Computed values

Calculations on SnTi2O (Cmmm) with MACE-MPA-0 (machine-learned potential) (remark: without LO-TO splitting) yield a highest phonon wavenumber at q = 0 (without LO–TO splitting) of 456 cm^-1.
Calculations on ordered Ta0.25Nb0.75NO (Cm) with DFT-PBEsol (remark: doubtful) yield a hole effective mass (harmonic mean over directions) of 1.226 m0.
With DFT-PBEsol, we obtain for In2B2P3Sb (R3m) (remark: without LO-TO splitting) a highest phonon wavenumber at q = 0 (without LO–TO splitting) of 733 cm^-1.
Calculations on RbKLiP (P6_3mc) with HISS (remark: doubtful: it relaxed to a cell whose proportions differ from the given one's by over 8%) yield a lowest zone-center optical phonon frequency (negative if imaginary) of 33.98 cm^-1.
With DFT-HSE06, we obtain for MgBeSn2P2As2 (P1) (+1% biaxial strain in the (001) plane) a lowest zone-center optical phonon frequency (negative if imaginary) of 84.84 cm^-1.
With DFT-HSE06, we obtain for FeAsS (P21/c) (at 3 GPa) a calculated energy gap of 1.5 eV. Experimentally, FeAsS (P21/c) at ambient pressure has a band gap of 0.78 eV.
Calculations on HfPb2GeO8 (Immm) with PET-MAD-S 1.6+D3(BJ) (machine-learned potential) yield an incompressibility of 183 GPa.
With DFT (LDA), we obtain for ScTa3Zr2 (P-62m) (on the lattice of ScHf3Zr2) a D(E) averaged from about 0.2 eV below to about 0.2 eV above E_F of 1.392 states/eV per atom.
With LAK, we obtain for ordered CdS0.2Te0.8 (R3m) (+1.6% uniaxial strain along [1-100]) a calculated direct gap E_g,dir of 0.835 eV.
Calculations on lanthanum(III) selenide (La2Se3) (C2/c) with DFT-PBEsol yield a calculated direct gap E_g,dir of 1.751 eV. Experiment gives La2Se3 (I-43d) a band gap of 2.3 eV.
Calculations on MgAl2SeS2Te (P1) with DFT-PBEsol yield an incompressibility of 37 GPa.
With PET-OMAD-S (machine-learned potential), we obtain for TaRh (P4/mmm) (on the lattice of TaPt) (remark: without LO-TO splitting) a highest phonon wavenumber at q = 0 (without LO–TO splitting) of 184 cm^-1.